First-principles data

crystal & space group & expt. & functional & result \\
\hline
ZnMnGa4Se8 & P-4 & - & r2SCAN+rVV10 & theoretical density 5.06 g cm⁻³; ΔE vs. competing phases 1 meV/atom; cohesive energy Ec 3.54 eV per atom \\
intermetallic SrMg4Ga2 & Cmmm & - & r2SCAN meta-GGA & theoretical density 3.24 g cm⁻³; ΔE vs. competing phases 7 meV/atom; cohesive energy Ec 2.32 eV per atom; D(EF) 0.40 per eV per atom \\
4H-PbI2 & - & PbI2 (hexagonal (brucite type), P-3m1): density = 6.16 g/cm³ & optB86b-vdW & theoretical density 6.04 g cm⁻³; ΔE vs. competing phases -630 meV/atom \\
ordered Hf0.25Zr0.75O2 & P1 & - & r2SCAN+rVV10 & theoretical density 7.14 g cm⁻³; ΔE vs. competing phases 12 meV/atom; cohesive energy Ec 7.76 eV per atom \\
intermetallic LiSc4Al3 & Im-3m & - & r2SCAN meta-GGA & theoretical density 2.84 g cm⁻³; ΔE vs. competing phases 4 meV/atom; cohesive energy Ec 3.94 eV per atom; D(EF) 0.64 per eV per atom \\
rubidium selenide (Rb3Se5) & P1 & - & r2SCAN meta-GGA & theoretical density 3.70 g cm⁻³; ΔE vs. competing phases 45 meV/atom; cohesive energy Ec 2.72 eV per atom \\
magnesium zinc oxide (MgZn2O3) & Imm2 & - & r2SCAN meta-GGA & theoretical density 4.76 g cm⁻³; ΔE vs. competing phases 47 meV/atom; cohesive energy Ec 4.23 eV per atom \\
Ca2CuSb2O8 & C2/m & - & r2SCAN+U & theoretical density 4.99 g cm⁻³; ΔE vs. competing phases 72 meV/atom \\
SrCaMgAs2 & Cmc21 & - & r2SCAN+rVV10 & theoretical density 3.82 g cm⁻³; ΔE vs. competing phases -24 meV/atom; cohesive energy Ec 3.72 eV per atom \\
wurtzite LiCl & - & LiCl (Fm-3m): cohesive energy = 689.66 kJ/mol (standard enthalpy of atomisation at 298 K); LiCl (rock-salt, Fm-3m): density = 2.068 g/cm³ (298 K) & r2SCAN+rVV10 & theoretical density 1.75 g cm⁻³; ΔE vs. competing phases 19 meV/atom; cohesive energy Ec 3.57 eV per atom \\
ordered ZnSnAs0.5P1.5 & C2 & - & r2SCAN meta-GGA & theoretical density 4.79 g cm⁻³; ΔE vs. competing phases 3 meV/atom; cohesive energy Ec 3.08 eV per atom \\
CsTlPb & Imma & - & r2SCAN meta-GGA & theoretical density 7.93 g cm⁻³; ΔE vs. competing phases 114 meV/atom; cohesive energy Ec 2.02 eV per atom; D(EF) 0.55 per eV per atom \\
cesium silver arsenide (Cs3Ag3As2) & R-3m & - & r2SCAN+rVV10 & theoretical density 5.63 g cm⁻³; ΔE vs. competing phases -41 meV/atom; cohesive energy Ec 2.69 eV per atom \\
Cu2SiTe2S & Cmc21 & - & r2SCAN meta-GGA & theoretical density 5.37 g cm⁻³; ΔE vs. competing phases 91 meV/atom; cohesive energy Ec 3.52 eV per atom \\
intermetallic BaAu3Bi3 & Pmmn & - & DFT (PBEsol) & theoretical density 11.91 g cm⁻³; ΔE vs. competing phases 41 meV/atom; D(EF) 0.42 per eV per atom \\
verbeekite (PdSe2) & - & PdSe2 (distorted pyrite-type orthorhombic, Pbca): density = 6.77 g/cm³ & r2SCAN+rVV10 & theoretical density 7.17 g cm⁻³; ΔE vs. competing phases -47 meV/atom; cohesive energy Ec 3.61 eV per atom; D(EF) 0.04 per eV per atom \\